{"formula": "Cs3BrCl2", "sg": "Cmcm", "xc": "HSE06", "calculated band gap [eV]": 5.65}